Calculated properties

Crystal & System & Functional & Remark & Result \\
\hline
4-atom Pt nanocluster on the CH3-capped Si(111) surface, one CH3 per top Si atom & most stable configuration found, no reaction with the surface & r2SCAN+rVV10 & this method missed its lab check; rests on an intact structure that is metastable against reacting with the surface & energy per atom relative to the bulk metal 2.85 eV; binding energy per atom against free atoms (positive if bound) 3.26 eV; energy to split into adsorbed clusters of 2 and 2 atoms 3.52 eV \\
cluster of 3 Ru atoms on the clean Ti termination of TiN(111) & most stable configuration found, no reaction with the surface & r2SCAN+rVV10 & this method missed its lab check; the slab's magnetism may be an artefact & energy per atom relative to the bulk metal 0.28 eV; binding energy per atom against free atoms (positive if bound) 6.39 eV \\
a 3-atom Cu cluster on α-cristobalite SiO2(101) with 2.4 OSiMe3 and 2.4 OH per nm² & lowest form found, unreacted with the surface & DFT-PBEsol & the same calculation in r2SCAN+rVV10 missed its lab check; may include a change of the surface itself; an atom lies within the surface & energy per atom relative to the bulk metal 2.19 eV; binding energy per atom against free atoms (positive if bound) 1.89 eV \\
adsorbed palladium cluster of 2 atoms on clean monoclinic HfO2(-111) & most stable configuration found, no reaction with the surface & r2SCAN+rVV10 & this method missed its lab check; this method wrongly makes the bulk metal magnetic & energy per atom relative to the bulk metal 1.89 eV \\
clean IrO2(110) surface with an adsorbed Ir_2 cluster & most stable configuration found, no reaction with the surface & DFT-PBEsol & the same calculation in r2SCAN+rVV10 missed its lab check; the thin slab distorts & energy per atom relative to the bulk metal 2.49 eV; binding energy per atom against free atoms (positive if bound) 5.89 eV \\
5-atom ruthenium cluster on an unsupported MoS2 monolayer with one out of 16 upper-layer S atoms missing & most stable configuration found, no reaction with the surface & rev-vdW-DF2 & the same calculation in r2SCAN+rVV10 missed its lab check & energy per atom relative to the bulk metal 2.14 eV; binding energy per atom against free atoms (positive if bound) 5.02 eV \\